Crystal & System & Functional & Remark & Result \\
\hline
H-transfer step from adsorbed AlHBr to the Mo(110) surface, AlHBr* → AlBr* + H* & - & harmonic transition-state theory on RPBE//rev-vdW-DF2 & - & log10 of the backward rate constant in site⁻¹ s⁻¹ at 300 °C and unit coverages 8.4 \\
AlH2(N(CH3)3)* → AlH2* + N(CH3)3* on the Rh(111) surface & - & harmonic transition-state theory on rev-vdW-DF2 & this method missed its lab check on barriers; a bond is so stretched that an adsorbate may be little more than its pieces & log10 of the backward rate constant in site⁻¹ s⁻¹ at 300 °C and unit coverages 6.6 \\
dissociation of CH3I* into CH3* and I* on Si-terminated hexagonal MoSi2(10-11) & - & harmonic transition-state theory on r²SCAN+rVV10//rev-vdW-DF2 & the same calculation in rev-vdW-DF2 missed its lab check on barriers; the surface itself rearranges & log10 of the backward rate constant in site⁻¹ s⁻¹ at 300 °C and unit coverages -10.5 \\
step SiH4* + F* → SiH3* + HF* on the Si-terminated (111) facet of the C54 phase of TiSi2 & - & harmonic transition-state theory on optB88-vdW//rev-vdW-DF2 & the same calculation in rev-vdW-DF2 missed its lab check on barriers; the barrier may be far too high, as the path may not begin at the reactant's lowest pose & log10 of the backward rate constant in site⁻¹ s⁻¹ at 300 °C and unit coverages 6.5 \\
surface reaction Al(CH3)3Cl_ads → Al(CH3)3_ads + Cl_ads on RhAl(110), Al/Rh termination & - & harmonic transition-state theory on r²SCAN+rVV10//rev-vdW-DF2 & the same calculation in rev-vdW-DF2 missed its lab check on barriers & log10 of the backward rate constant in site⁻¹ s⁻¹ at 300 °C and unit coverages 6.1 \\
SiH3N(C(CH3)(NCH(CH3)2))(CH(CH3)2)* → iPr-amd* + SiH3* on the Ni/Si-terminated NiSi(111) surface & iPr-amd: N,N'-diisopropylacetamidinate & harmonic transition-state theory on RPBE//rev-vdW-DF2 & - & log10 of the backward rate constant in site⁻¹ s⁻¹ at 300 °C and unit coverages -7.4; log10 of the reactive sticking coefficient at 300 °C -20.5 \\
CH2CHC(ad) → CHCHC(ad) + H(ad) on β-Mo2N(001) (Mo/N-terminated) & - & harmonic transition-state theory on RPBE//rev-vdW-DF2 & - & log10 of the backward rate constant in site⁻¹ s⁻¹ at 300 °C and unit coverages 6.1 \\
F-transfer step from adsorbed SiH3F to the Ir(111) surface, SiH3F* → SiH3* + F* & - & harmonic transition-state theory on optB88-vdW//rev-vdW-DF2 & the same calculation in rev-vdW-DF2 missed its lab check on barriers; it probably has a faster way to split; only an estimate, as no saddle converged; a reactant or product has no intact minimum & log10 of the backward rate constant in site⁻¹ s⁻¹ at 300 °C and unit coverages 13.1 \\
surface reaction AlClI3_ads → AlI3_ads + Cl_ads on NiAl(110), Al/Ni termination & - & harmonic transition-state theory on optB88-vdW//rev-vdW-DF2 & the same calculation in rev-vdW-DF2 missed its lab check on barriers; no saddle was found on the path & log10 of the backward rate constant in site⁻¹ s⁻¹ at 300 °C and unit coverages 10.1 \\
the reaction NbH3Cp2* → NbH3(Cp)* + (Cp)* on Si-terminated NbSi2(10-12) & - & harmonic transition-state theory on RPBE//rev-vdW-DF2 & the surface itself rearranges & log10 of the backward rate constant in site⁻¹ s⁻¹ at 300 °C and unit coverages -2.7 \\
CH2N(ads) → HCN(ads) + H(ads) on Si-terminated tetragonal WSi2(112) & - & harmonic transition-state theory on optB88-vdW//rev-vdW-DF2 & the same calculation in rev-vdW-DF2 missed its lab check on barriers; the surface itself rearranges; the barrier may be too low, as DFT didn't follow the whole path & log10 of the backward rate constant in site⁻¹ s⁻¹ at 300 °C and unit coverages 3.6 \\
Co(TMEDA)Cl2* conversion to Co(TMEDA)Cl* by reaction with Al(C2H5)3* (by-product Al(C2H5)3Cl*) on the Al/Co-terminated CoAl(110) slab & tmeda: tetramethylethylenediamine & harmonic transition-state theory on RPBE//rev-vdW-DF2 & only an estimate, as no saddle converged & log10 of the backward rate constant in site⁻¹ s⁻¹ at 300 °C and unit coverages -0.7 \\
decomposition AlH2Br* → AlHBr* + H* over Al-terminated γ-TiAl(110) & - & harmonic transition-state theory on r²SCAN+rVV10//rev-vdW-DF2 & the same calculation in rev-vdW-DF2 missed its lab check on barriers; the slab's lower magnetic state isn't used & log10 of the backward rate constant in site⁻¹ s⁻¹ at 300 °C and unit coverages 8.8; log10 of the reactive sticking coefficient at 300 °C 0.0 \\
the reaction SiF3N(CH3)2* → SiF2N(CH3)2* + F* on Si-terminated CoSi2(111) & - & harmonic transition-state theory on RPBE//rev-vdW-DF2 & the saddle is mainly another motion than the bond's breaking & log10 of the backward rate constant in site⁻¹ s⁻¹ at 300 °C and unit coverages 1.0; log10 of the reactive sticking coefficient at 300 °C -17.0 \\
reaction Ru(C2H4)Cp(CO)2* → RuCp(CO)2* + C2H4* on Ru(10-11) & - & harmonic transition-state theory on optB88-vdW//rev-vdW-DF2 & the same calculation in rev-vdW-DF2 missed its lab check on barriers; DFT didn't follow the whole path & log10 of the backward rate constant in site⁻¹ s⁻¹ at 300 °C and unit coverages 8.1 \\
the reaction CCCCC* → CCCC* + C* on Al/Sc-terminated Al3Sc(111) & - & harmonic transition-state theory on optB88-vdW//rev-vdW-DF2 & the same calculation in rev-vdW-DF2 missed its lab check on barriers; an adsorbed atom has sunk below the surface & log10 of the backward rate constant in site⁻¹ s⁻¹ at 300 °C and unit coverages -0.5 \\